## monoclinic Hf₂Co₂Ni₅ (C2/m)
r2SCAN results
states at the Fermi level: 0.64 per eV per atom

## monoclinic InTe₅ (Cm)
r²SCAN+rVV10 results
field gradient Vzz (In): 2.80 ×10²¹ V/m²
field gradient's asymmetry (In): 0.46
quadrupole coupling size (In): 52.2 MHz
highest NQR line (In): 8.55 MHz